First-principles data

PBEsol gives strontium hafnium oxide (SrHf3O6) (P4/mmm) (lattice fixed to that of SrTi3O6) an avg. NN distance r_NN of 2.062 Å and a d_avg (Hf site to first-shell neighbours) of 2.248 Å. PET-OMAD-S (machine-learned potential) predicts that rhenium molybdenum oxide (Re2MoO9) (Cmmm) has a lowest zone-center optical phonon frequency (negative if imaginary) of 40.13 cm⁻¹. SCAN predicts that RuCo2Ni (P4/mmm) (remark: doubtful: it includes the strain energy of another functional's geometry) has an E_form of 0.09 eV/atom. PBEsol predicts that lead zinc sulfide (PbZnS2) (R-3m) (P = 4 GPa) has a volume per atom of 19.8 A^3/atom. PW91 gives Pd4Se3S5 (R3) (ε_biax = +1.6% in the (0001) plane, all other strains zero) a density of states N(E) averaged over approximately E_F ± 0.4 eV of 0.588 states/eV per atom. mBJ predicts that lead tin tantalum oxide (Pb4Sn2Ta2O13) (Imm2) has a calculated bandgap of 2.45 eV. PBEsol+D3(BJ) predicts that aluminum gallium phosphide (AlGa2P3) (Imm2) (P = 8 GPa) has a calculated bandgap of 1.33 eV. SevenNet-0 (machine-learned potential) predicts that WNbTa4CN5 (Pm) (uniaxial strain ∥ [010]: +1.5%) has a volume per atom of 11.5 A^3/atom. PBE+D4 predicts that indium gallium oxide (InGaO2) (P-6m2) has an E_form of -1.24 eV/atom. Experiment gives SiC (3C, F-43m) a smallest direct gap of 6.0 eV (298 K). GW (G0W0 from PBE) predicts that 6H-SiC (P63mc) (started as P63mc) has a calculated min. direct gap of 4.093 eV. PBE predicts that manganese iron germanide (MnFeGe4) (I422) has a density of states N(E) averaged over approximately E_F ± 0.2 eV of 0.524 states/eV per atom, a spin polarization near the Fermi level of -22.51 % and a highest spin moment of any atom of 1.360 μB. PBEsol predicts that layered perovskite Ti3La2Li2O10 (P = 4 GPa) has a volume per atom of 11.0 A^3/atom. LDA+U gives strontium titanium tin oxide (Sr2TiSnO6) (I4/m) (lattice fixed to that of Sr2ZrSnO6) (remark: doubtful) a hole eff. mass (directional harmonic avg.) of 1.797 m_0. PBEsol gives Li2Pt7Pd7 (C2) (+1.5% biaxial strain in the (001) plane) a lattice parameter a of 9.599 Å, a cell parameter along the b axis of 5.527 Å, a c lattice constant of 9.356 Å, a ρ of 15.11 g/cm3, an avg. NN distance r_NN of 2.697 Å and a shortest bond length from Pd to its first coordination sphere of 2.679 Å. Experimentally, unstrained GaN (zinc blende, F-43m) has an electronic permittivity of 5.35 (single crystal, 300 K). PBEsol gives zinc blende gallium mononitride (F-43m) (+2% (001) biaxial strain) a lowest zone-center optical phonon frequency (negative if imaginary) of 514.4 cm⁻¹ and a mean electronic dielectric constant ε_∞ of 6.143. PBE predicts that LiAgNb2O6 (R3) has an average electron effective mass of 2.00 m_0.